Computed values

Compound  Case  Theory  Remark  Result
amorphous InGaZnO₄ surface at a coverage of 6.9 OH per nm²  Al atom (in AlClHO; bonded to O and Cl, and to 2 O of the surface) of the adsorbed product of the step O-AlMeCl* + H2O → O-AlCl(OH)* + CH4 (earlier: AlMe2Cl monomer binds at O-H and loses Me as CH4), areal coverage of 0.86 per square nanometer  r2SCAN+rVV10  one small patch, and a learned potential made the glass; the surface is metastable, as it has a lower form; the product may have lower forms  bond distance R(Al–O) 1.79 Å; bond distance R(Al–Cl) 2.12 Å; distance from Al to the nearest surface O atom 1.72 Å; d_max(Al–O_surf) 1.82 Å; vertical offset Δz from the highest non-H atom of the pre-adsorption surface 0.9 Å
silylated SiO₂ (α-cristobalite, (101) face) with 2.4 –OSi(CH₃)₃ and 2.4 residual OH per nm²  Al atom (bonded to O and 2 C, and to O of the surface) of intact adsorbed AlMe2(OiPr), areal coverage of 0.61 per square nanometer  r2SCAN+rVV10  one of several forms of this termination  bond distance R(Al–O) 1.72 Å; minimum Al–C bond length 1.95 Å; max. Al-C bond distance 1.96 Å; adsorbate–surface Al–O bond length 2.01 Å; vertical offset Δz from the highest non-H atom of the pre-adsorption surface -1.6 Å
bare α-Al2O3(0001)  Al atom (in C4H10AlO; bonded to O and C, and to 3 O of the surface) of reacted AlMe2(OiPr) (split into C4H10AlO (on Al and O) and CH3 (on Al)), coverage 0.73 per nm²  r2SCAN+rVV10  other products may be lower  bond distance R(Al–O) 1.90 Å; bond distance R(Al–C) 2.11 Å; distance from Al to the nearest surface O atom 1.84 Å; d_max(Al–O_surf) 1.92 Å; vertical offset Δz from the highest non-H atom of the pre-adsorption surface 1.1 Å
H–Si(100)(2×1) with one Si–H bond per dimer atom  Al atom (in C5H13AlO; bonded to O and 2 C, and to Si of the surface) of reacted AlMe2(OiPr) (inserted into a surface Si-Si bond), areal coverage of 0.85 per square nanometer  r2SCAN+rVV10  other products may be lower  bond distance R(Al–O) 1.92 Å; bond distance R(Al–C) 1.97 Å; adsorbate–surface Al–Si bond length 2.50 Å; vertical offset Δz from the highest non-H atom of the pre-adsorption surface 2.2 Å
gaseous tris(acetylacetonato)aluminium (Al(acac)3)  Al atom (bonded to 6 O), isolated molecule  r2SCAN+rVV10  -  bond distance R(Al–O) 1.88 Å
NH₂- and NH-covered beta-phase Si₃N₄(0001) (6.0 and 6.0 per nm², respectively)  Al atom (bonded to O and 2 C, and to N of the surface) of intact adsorbed AlMe2(OiPr), areal coverage of 0.67 per square nanometer  r2SCAN+rVV10  -  bond distance R(Al–O) 1.77 Å; bond distance R(Al–C) 1.98 Å; adsorbate–surface Al–N bond length 1.99 Å; vertical offset Δz from the highest non-H atom of the pre-adsorption surface 1.9 Å